Computed values

[PBEsol] As2CrMn in Pnnm, No. 58: net magnetic moment μ = 1.17 μB per atom
[WC] CoNiSi2 in Pmm2: net magnetic moment μ = 0.07 μB per atom